{"formula": "bare amorphous InGaZnO4", "case": "C atom (bonded to H, 2 C and Ru; one of 10 alike) of intact adsorbed RuCp2, coverage 0.86 per nm²", "xc": "HSE06 ΔSCF on r2SCAN+rVV10 geometries", "remark": "not checked against measurements; one small patch, and a learned potential made the glass; a bond of the surface opens", "core-level C 1s binding-energy shift (relative to C bonded to H, 2 C and Ru in gaseous RuCp2) [eV]": 1.25}
{"formula": "CoCp2 adsorbed on bare Si(100), with buckled dimers (p(2×2))", "case": "coverage 0.85 × 10¹⁴ cm⁻², molecular state", "xc": "r2SCAN+rVV10", "remark": "this method missed its lab check; partly dissociated, with a bond stretched by over 18%", "ΔE_ads (negative means binding) [eV]": -2.42}
{"formula": "rutile TiO2", "case": "(100) film at 0% biaxial strain, space group I212121", "xc": "PBEsol", "remark": "not checked against measurements; its symmetry isn't settled", "strain energy relative to the unstrained cell [meV per formula unit]": 0.0, "in-plane stress (σxx + σyy)/2 (tensile positive) [GPa]": 0.0}
{"formula": "aqueous reaction of HF2⁻ with the borosilicate glass model cluster SiF3-OB(OH)3⁻ to break the Si-O bond", "case": "3 additional explicit water molecules, 1 M etchant, associative mechanism", "xc": "ωB97M-V/SMD//B3LYP-D4", "remark": "this method missed its lab check; the change with temperature is unreliable; continuum solvation is poor at so high a charge", "Gibbs free energy of activation ΔG‡ at 80 °C for the greatest climb from the reactants or any previously reached minimum [kJ mol⁻¹]": 45.3, "base-10 logarithm of the per-bond Eyring rate in s⁻¹ at 80 °C and an etchant concentration of 1 mol L⁻¹": 6.2}
{"formula": "Si2H6* → SiH3SiH2* + H* on the Si-terminated Mo5Si3(110) surface", "xc": "optB88-vdW//rev-vdW-DF2", "remark": "the same calculation in rev-vdW-DF2 missed its lab check; it probably has a faster way to split; no saddle, as the path falls straight to the products; a reactant or product has no intact minimum", "highest energy on the proposed pathway, relative to the vapor-phase reactant [eV]": -1.25}
{"formula": "Al(CH3)F(a) → AlF(a) + CH3(a) at the Al-terminated Al3Ti(110) surface", "xc": "harmonic transition-state theory on RPBE//rev-vdW-DF2", "log10(k1/s⁻¹), forward step, T = 200 °C": 6.9, "log10(k1/s⁻¹), forward step, T = 300 °C": 7.9, "log10(k1/s⁻¹), forward step, T = 400 °C": 8.6, "lg(k_rev/s⁻¹) at 300 °C, site-normalised, unit coverages": 11.9}
{"formula": "zinc-blende gallium(III) phosphide", "case": "Ge_P, 1×10²⁰ cm⁻³ of defects in the -1 charge state, neglecting phonon-carrier scattering", "xc": "PBEsol (partly with r2SCAN force constants) + T-matrix and Boltzmann transport", "remark": "the same calculation in r2SCAN missed its lab check on dopants that give free carriers", "average defect scattering rate of 0.5 THz phonons from mass contrast alone [ns⁻¹]": 0.0040, "average defect scattering rate of 1 THz phonons from mass contrast alone [ns⁻¹]": 0.076, "average defect scattering rate of 1.5 THz phonons from mass contrast alone [ns⁻¹]": 0.54, "average defect scattering rate of 2 THz phonons from mass contrast alone [ns⁻¹]": 3.5, "average defect scattering rate of 3 THz phonons from mass contrast alone [ns⁻¹]": 11}
{"formula": "TaN", "sg": "P-6m2", "case": "free-standing 0.72 nm thick (0001) film, 5 atomic layers, both faces Ta-terminated, 300 K, current along [1-100]", "xc": "PBEsol + non-self-consistent spin-orbit coupling on rescaled r2SCAN geometries", "remark": "not checked against measurements; functionals differ widely on its moments", "ballistic conductance per width G/W at -0.2 eV relative to the Fermi level [G₀/nm]": 9.34, "ballistic conductance per width G/W at -0.1 eV relative to the Fermi level [G₀/nm]": 8.74, "ballistic conductance per width G/W at +0.1 eV relative to the Fermi level [G₀/nm]": 6.79, "ballistic conductance per width G/W at +0.2 eV relative to the Fermi level [G₀/nm]": 5.42}
{"formula": "decomposition NH3* → NH2* + H* over Ni-terminated δ-Ni2Si(100), indexed with b < a < c", "xc": "harmonic transition-state theory on RPBE//rev-vdW-DF2", "log10(k1/s⁻¹), forward step, T = 200 °C": -4.0, "log10(k1/s⁻¹), forward step, T = 300 °C": -1.2, "log10(k1/s⁻¹), forward step, T = 400 °C": 0.7, "lg(k_rev/s⁻¹) at 300 °C, site-normalised, unit coverages": 1.6, "log₁₀ of the surface reaction probability per collision from the gas phase at 300 °C": -10.0}
{"formula": "gas-phase abstraction Ir(acac)(cod) + OH → Ir(cyclo[CH2CH2CHCHCH2CHCHCH])(acac) + H2O", "case": "acac: acetylacetonate, cod: 1,5-cyclooctadiene", "xc": "ωB97X-D3(BJ)", "molar activation entropy from infinitely separated reactants along the doublet reaction path at 1 bar and 298 K [J/(mol K)]": -135.1, "zero-point energy of the doublet transition state relative to the separated reactants [kJ mol⁻¹]": -2.7}
{"formula": "reaction SiCl* → Cl* + Si* on Si-terminated TaSi2(10-12)", "xc": "harmonic transition-state theory on rev-vdW-DF2", "remark": "this method missed its lab check on barriers; DFT didn't follow the whole path", "log10(k1/s⁻¹), forward step, T = 200 °C": 5.1, "log10(k1/s⁻¹), forward step, T = 300 °C": 6.3, "log10(k1/s⁻¹), forward step, T = 400 °C": 7.2, "lg(k_rev/s⁻¹) at 300 °C, site-normalised, unit coverages": 5.9}
{"formula": "glassy Ga2O3", "case": "Ga atom (neighbours O at 1.84, 1.85, 1.87 and 1.91 Å; nearest metal Ga at 3.20 Å; 4.09 Å from the defect) at an O vacancy (charge +1; the missing O was bonded to 4 Ga; nearest metals Ga at 1.7 Å, Ga at 2.1 Å, Ga at 2.2 Å, Ga at 2.3 Å and Ga at 3.3 Å)", "xc": "HSE06 on r2SCAN geometries", "remark": "not checked against measurements; a learned potential made the glass; this method's Ga and In couplings were 30 to 70% too small in two measured radicals; the isotropic part lacks core polarization; this form is never the stable one in HSE06", "isotropic average Tr(A)/3 of the ⁶⁹Ga hyperfine tensor [MHz]": 123, "⁶⁹Ga principal hyperfine coupling (smallest in magnitude) [MHz]": 119, "principal ⁶⁹Ga hyperfine coupling constant of intermediate magnitude [MHz]": 119, "⁶⁹Ga hyperfine coupling Azz (largest-magnitude principal value) [MHz]": 130}